Computed values

HSE06-D3//r2SCAN+rVV10 predicts that Ni(PF3)4 adsorbed on α-cristobalite SiO2(101) with 4.9 × 10¹⁴ single silanols per cm² (adsorbed without dissociation, 0.61/nm²) (remark: the same calculation in r2SCAN+rVV10 missed its lab check) has an E_ad (negative values indicate attraction to the surface) of -0.75 eV.
ωB97M-V without VV10//ωB97X-D3(BJ) predicts that gaseous As(OMe) (name: methoxoarsenic) (remark: not checked against measurements) has a static isotropic electronic polarizability α_iso of 7.48 Å^3.
DFT-r2SCAN predicts that antipolar orthorhombic (Pbca) HfO2 with Ca on 3.12% of the cation sites and compensating vacancies on 1.56% of the O sites (clamped to the polar phase's (111) plane at +1% biaxial strain, in its own lowest orientation, one quasi-random Hf31CaO63 cell) (remark: not checked against measurements) has a shortest lattice parameter of the pseudocubic cell of 5.046 angstrom, a median of the three pseudocubic lattice parameters of 5.099 angstrom and a longest pseudocubic axis of 5.268 angstrom.
CCSD(T)//ωB97X-D3(BJ) predicts that the formation of the SbI2⁺/I⁻ ion pair in electron collisions with free SbI3 molecules (remark: not checked against measurements) has a thermodynamic threshold (T = 0 K) of 6.78 eV.
r2SCAN+rVV10 gives wurtzite Al0.75Sc0.25N with O on 6.25% of the anion sites and compensating vacancies on 2.08% of the cation sites ((0001) film at 0% biaxial strain, one quasi-random Al35Sc12N45O3 cell) (remark: not checked against measurements) a lattice constant a of 3.221 angstrom and a c lattice parameter of 4.999 angstrom.
CCSD(T)//PBE0-D3(BJ) predicts that the gas-phase reaction RhHF2 → RhF + HF (remark: not checked against measurements; a large T1 diagnostic; the program warned about an electronic state) has an enthalpy of activation at 298 K (one step) of 45.9 kJ/mol.
ωB97M-V/C-PCM//B3LYP-D4 predicts that the aqueous cleavage of the Si-O bond of Si(OH)3-OSi(OH)3 (a cluster model of SiO2) by water (helped by HF) (3 further explicit waters, etchant at 1 mol/L, associative path) (remark: this method missed its lab check; the change with temperature is unreliable) has a log₁₀(k_TST/s⁻¹) per bond (80 °C, [etchant] = 1 M) of -3.7.
DFT-r2SCAN gives slip by 1/2[1-10] on (111) in ZnSe [F-43m] (in the shuffle set, with 2×10²⁰ free holes per cm³) (remark: not checked against measurements) a γ_usf with in-plane atomic positions held fixed and relaxation along the plane normal of 857 mJ/m², a normalized displacement at the GSFE curve maximum, with atoms relaxed only normal to the fault plane of 0.5 and an ideal shear strength (atoms relaxed only normal to the slip plane) of 7.20 GPa.
B2GP-PLYP-D3(BJ)//ωB97X-D3(BJ) predicts that the formation of the TiCl3⁺/Br⁻ ion pair in electron collisions with free TiCl3Br molecules (remark: not checked against measurements) has a thermodynamic threshold (T = 0 K) of 8.94 eV.
r2SCAN + T-matrix and Boltzmann transport predicts that interstitial Na (Na(i)) in zincblende BAs (defect charge +1, carrier-phonon scattering not included) (remark: this method missed its lab check on dopants that give free carriers) has a defect concentration giving Δκ_L/κ_L,0 = −10% at 300 K of 4.7e+17 cm⁻³ and a defect concentration giving Δκ_L/κ_L,0 = −50% at 300 K of 5.3e+18 cm⁻³.
PBEsol (partly with r2SCAN force constants) + T-matrix and Boltzmann transport predicts that a substitutional Si impurity at the Be site (Si(Be)) in wurtzite BeO [P6_3mc, #186] (neutral defects, 1 × 10²⁰ cm⁻³, 300 K, RTA) (remark: the same calculation in r2SCAN missed its lab check; rough, as a distortion around the defect is nearly unstable) has a phonon frequency f_50 at 50% of the accumulated κ_ph of 10 THz and a phonon mean free path at 50% cumulative thermal conductivity of 29 nm.
rev-vdW-DF2//r2SCAN+rVV10 gives the reaction Ge2H6(g) → GeH3* + GeH3* (dissociative adsorption) at the two atoms of the upper terrace's last dimer (bare Si and bare Si) on otherwise hydrogen-terminated Si(001) 2x1 surface with rebonded SB-type steps (lateral cell area of 4.73 nm²) (remark: not checked against measurements; other bonds change too; the product isn't quite the equation's) a ΔE_rxn from the separated reactants to the product of -1.23 eV.